ScAsS₃ (space group R3c) | r2SCAN meta-GGA | volume: 24 Å³/atom
BaPt₃ (space group R3̄m), uniaxial strain ∥ [112̄0]: -1.5% | BEEF-vdW | volume: 25 Å³/atom